{"compound": "SrHOCl", "space_group": "C2/m", "method": "hybrid DFT (HSE06)", "formation energy [eV per atom]": -2.2}
{"compound": "GeGaBiSe", "space_group": "P3m1", "method": "rev-vdW-DF2", "formation energy [eV per atom]": -0.2}
{"compound": "CoIrNiAl", "space_group": "Pmmm", "method": "MS-B86bl", "formation energy [eV per atom]": -0.4}
{"compound": "Zr₃N₂", "space_group": "R3̄c", "method": "DFT (r2SCAN)", "formation energy [eV per atom]": -1.6}
{"compound": "Sr₂Nb₃O₈", "space_group": "C2/m", "method": "DFT (LDA)", "remark": "doubtful: it includes the strain energy of another functional's geometry", "formation energy [eV per atom]": -3.1}
{"compound": "BaMgBiTaO₆", "space_group": "F4̄3m", "method": "MACE-MPA-0 (machine-learned potential)", "formation energy [eV per atom]": -2.5}
{"compound": "Li₂CsAsI₆", "space_group": "R3̄", "method": "DFT (r2SCAN)", "formation energy [eV per atom]": -1.1}
{"compound": "Sr₂Zn₃Al₅", "space_group": "P4̄m2", "method": "r2SCAN-L", "formation energy [eV per atom]": -0.3}